[r2SCAN meta-GGA] Ga-Zn-O in the amorphous phase (Ga:Zn at. ratio 5:1), O atom (bonded to 3 Ga; 2.91 Å from the defect) at an O vacancy (charge 0; the missing O was bonded to 2 Ga and 1 Zn; nearest metals Ga at 1.6 Å, Ga at 1.8 Å, Zn at 2.5 Å, Ga at 3.0 Å and Ga at 3.3 Å) (remark: such values missed their lab check; a learned potential made the glass): oxygen-17 quadrupolar coupling C_Q = 5.06 MHz, asymmetry η_Q of the quadrupole coupling tensor = 0.25
[ωB97M-V//ωB97X-D3(BJ)] gas-phase abstraction Cu(iPr-amd) + CH3 → Cu(CH3CH(CH3)NC(CH3)NC(CH3)CH3) + CH4, iPr-amd: N,N'-diisopropylacetamidinate: Eckart tunneling coefficient of the highest-lying transition state at 100 °C = 1, Eckart tunneling coefficient of the highest-lying transition state at 200 °C = 1, Eckart tunneling coefficient of the highest-lying transition state at 300 °C = 1, Eckart tunneling coefficient of the highest-lying transition state at 400 °C = 1
[HSE06 (relaxed in HSE06)] interstitial O in non-crystalline In-Ga oxide of metal ratio In:Ga = 3:1, at a site where it rests at charge 0 as a peroxide ion, with O bonded to Ga at 2.07 Å, In at 2.25 Å, In at 2.61 Å, and O bonded to In at 2.05 Å, In at 2.19 Å (remark: a learned potential made the glass; not checked against measurements, and a related check on crystals missed; one site in one model): effective correlation energy U = -0.33 eV
[r2SCAN+rVV10] a free-standing (110) film of 4 cation layers cut from polar orthorhombic (Pca21) HfO2, polar axis c, bare (remark: not checked against measurements): mid-film polar off-centering as a proportion of bulk, measured along the bulk off-centering direction = 80 %, in-plane polar displacement of cations relative to anions at the film centre (magnitude) = 0.230 Å, absolute out-of-plane polar displacement of the cations with respect to the anions at mid-film = 0.000 Å
[r2SCAN-D4//ωB97X-D3(BJ)] gas-phase dissociative ionization e⁻ + InMe(OH2) → InMe⁺ + H2O + 2 e⁻ (remark: not checked against measurements): reaction threshold energy from thermochemistry at 0 K = 7.52 eV
[r2SCAN-D4//ωB97X-D3(BJ)] the gas-phase dissociation GeMeCl → GeMe + Cl (remark: not checked against measurements): D_0 = 4.19 eV
[ωB97M-V with measured sublimation enthalpies] reaction Ir(EtCp)(cod)(g) + 9/4 CH3OH(g) → Ir(s) + 15/2 C2H4(g) + 9/4 CO(g), cod: 1,5-cyclooctadiene (remark: this method missed its lab check): change in enthalpy on reaction, ΔH, at 298 K = 4.75 eV
[ωB97M-V//r2SCAN+rVV10] amorphous SiO2 surface bearing 4.1 OH groups per nm², bis(tert-butylimido)bis(dimethylamido)molybdenum adsorbed on a full inhibitor layer of (dimethylamino)trimethylsilane (bound by SiMe3(NMe2) + H* → SiC3H9* + C2H7N; 2.8 per nm²), 1.45 nm² cell (remark: not checked against measurements; one patch of a glass that a learned potential made; the slab has a lower form): ΔE_ads for the molecularly adsorbed state (negative = stable) = -0.83 eV
[LC-ωPBE-D3(BJ)/SMD//B3LYP-D4] aqueous wet-etch step in which two HF together break the W-O bond of the WO3 model WO2(OH)-OWO2OH, 3 further explicit waters, etchant at 1 mol/L, its parts already together, a path on which the metal first binds the new group (remark: this method missed its lab check; no saddle was found, so a constrained structure stands in for it; includes the metal's uptake of water; the metal may hold too few waters; forms with a further bridge, which can be much lower, were left out): ΔG(separated reactants → W-O cleavage TS3) at 25 °C = 3.3 kJ mol⁻¹
[RPBE//rev-vdW-DF2] CH3CCH adsorbed on the Al-terminated Al3Ta(110) surface (remark: the same calculation in rev-vdW-DF2 missed its lab check): adsorbate binding energy (negative = attractive) = -0.94 eV, reaction energy of formation from gaseous CH4 and gaseous H2 = 4.03 eV
[r2SCAN+rVV10] rock salt-type AlN:Er (8.33% of cations), stress-free, one quasi-random Al44Er4N48 cell: mean Bader charge on Al atoms = 2.53 e, mean Bader charge on Er atoms = 1.91 e, mean Bader charge on N atoms = -2.48 e
[r2SCAN meta-GGA] near-interface Si dangling bond with three O neighbours in SiO2 on the polar 4H-SiC surfaces, 4.6 Å into the amorphous SiO2 from interface 1, the Si face, (0001), of 4H-SiC against SiO2, total charge 0, reaction: Si-H + HF → Si-F + H2 (remark: one path at one site in one model; only H's modes are counted; not checked against measurements): forward-barrier shift from zero-point motion with hydrogen = -0.131 eV, ZPE(TS) − ZPE(initial state), D isotope = -0.092 eV, ΔE_ZPE,rev (H) = 0.062 eV, ΔZPE‡_rev (D) = 0.044 eV, zero-point energy correction to the reaction energy, with hydrogen = -0.192 eV, ΔE_ZPE (reaction, D) = -0.136 eV
[harmonic transition-state theory on r2SCAN+rVV10//rev-vdW-DF2] surface reaction SiCl2OCH3_ads → CH3O_ads + SiCl2_ads on TaSi2(10-12), Si termination (remark: the same calculation in rev-vdW-DF2 missed its lab check on barriers): decadic logarithm of the forward rate coefficient in s⁻¹ at 200 °C = 7.9, decadic logarithm of the forward rate coefficient in s⁻¹ at 300 °C = 8.8, decadic logarithm of the forward rate coefficient in s⁻¹ at 400 °C = 9.5, 300 °C reverse rate constant per site at unit coverages, log10(k/s⁻¹) = 11.2
[HSE06 hybrid DFT] N-vacancy center plus extra F in the near-interface region of the Si3N4/Si(001) structure, 0.1 Å into the Si from interface 1 (remark: one site in one model; shallow levels aren't counted): most stable defect charge state with the Fermi energy at the top of the silicon valence band = 2 e, stable charge q with the Fermi energy at the bottom of the Si conduction band = 0.00 e
[r2SCAN+rVV10] clean NiAl(110), N atom (in H7NSi3; bonded to 3 Si, and to Al of the surface) of reacted trisilylamine (split into H7NSi3 (on Al and Ni) and 2 × H (on Ni)), coverage 1.08 per nm² (remark: other products may be lower): d_min(N–Si) = 1.77 Å, N-Si bond length (max) = 1.82 Å, r(N_ads–Al_surf) = 2.10 Å, perpendicular height above the outermost heavy atom of the adsorbate-free substrate = 2.1 Å
[HSE06 (partly with r2SCAN force constants) + T-matrix and Boltzmann transport] cubic diamond (C), copper on a lattice site, neutral, 3 unpaired electrons, 1e20 defects/cm³, 300 K, relaxation-time approximation (remark: the same calculation in r2SCAN missed its lab check; leaves out scattering by the defect's spin or reorientation; from a small supercell, whose images affect the defect strongly): 50% accumulation frequency of the lattice thermal conductivity = 9.8 THz, phonon mean free path at 50% cumulative thermal conductivity = 280 nm
[CCSD(T)//ωB97X-D3(BJ)] gas-phase ion-pair formation e⁻ + Ir(allyl)(CO) → Ir(CO)⁻ + allyl⁺ + e⁻ (remark: not checked against measurements): reaction threshold energy from thermochemistry at 0 K = 9.67 eV
[optB88-vdW//rev-vdW-DF2] I* + Si2H6* → HI* + SiH3SiH2* on Si-terminated tetragonal MoSi2(112) (remark: not checked against measurements): ΔE of reaction with adsorbates at infinite separation = 0.67 eV
[rev-vdW-DF2//r2SCAN+rVV10] amorphous Al2O3 with 7.2 OH per nm², reaction C3H9OSi* + H* → C3H10OSi at a full inhibitor layer of chlorotrimethylsilane (bound by SiMe3Cl + H* → SiC3H9* + HCl; 2.7 per nm²), 1.11 nm² cell (remark: r2SCAN+rVV10 missed its lab check on layers' densities and losses; one patch of a glass that a learned potential made; the slab has a lower form): E_a = 0.35 eV, heat of reaction at the DFT energy level (ΔE), to adsorbed products = 0.22 eV, reaction energy with products at infinite separation = 1.11 eV, energy of desorption of the volatile product = 0.90 eV
[ωB97M-V//ωB97X-D3(BJ)] gaseous CoCl2(SMe2)⁻, anion of: dichloro(dimethyl sulfide)cobalt: spin multiplicity of the lowest electronic state = 3
[rev-vdW-DF2] SiHCl adsorbed on Si-terminated Mo3Si(110) (remark: some starts fell apart, so it may be short-lived): net Bader charge of the adsorbate = -0.25 e, Δφ on adsorption at 1.35 nm² per adsorbate = 0.13 eV, ω_max of the adsorbate (harmonic) = 1533 cm^-1
[LC-ωPBE] a Si dangling bond (backed by two Si and one O) near the interface of Al2O3 on Si(001), 0.6 Å into the Si from interface 1, the upper (001) face of Si against Al2O3, total charge 0, reaction: Si• + NH3 → Si-NH2 + H (remark: one path at one site in one model; the bonds that change differ from those named; the released atom ends up bonded, not free; not checked against measurements): reverse activation energy = 0.48 eV
[HSE06 + Boltzmann transport with a constant relaxation time] PbSr2Ge2 (Cmmm, #65), r2SCAN structure, axes a < c < b (remark: the same calculation in r2SCAN missed its lab check on Hall coefficients for a constant mean free path; a component's sign depends on the scattering that is assumed): ordinary Hall coefficient for B ∥ a and ω_cτ ≪ 1 at 295 K (R_H < 0 for electrons) = 1.12 ×10⁻¹⁰ m³/C, ordinary Hall coefficient R_0 at 295 K in a weak field parallel to b (negative for electron-like carriers) = -0.452 ×10⁻¹⁰ m³/C, normal Hall coefficient at 295 K in a weak magnetic field parallel to c (negative for n-type conduction) = 3.19 ×10⁻¹⁰ m³/C, orientationally averaged weak-field ordinary Hall coefficient at 295 K = 1.29 ×10⁻¹⁰ m³/C
[HSE06 on r2SCAN+rVV10 geometries] perovskite CaTiO3 with 7 Ti replaced by Hf in a supercell of 8 formula units, one quasi-random cell, stress-free, space group P-1 (remark: not checked against measurements): calculated band gap = 4.97 eV